When Ga2AlAs3 (gallium aluminum arsenide) in #119 (keeping the In2AlAs3 lattice) is calculated with DFT (PBEsol), the mean distance to the nearest neighbour is 2.574 Å and the mean distance from the Ga site to its 4 nearest neighbours is 2.577 Å.

When KYSe2 (potassium yttrium selenide) in #166 (keeping the KYS2 lattice) is calculated with DFT (PBEsol), the mean distance to the nearest neighbour is 2.865 Å and the mean distance from the Se site to its 3 nearest neighbours is 2.791 Å.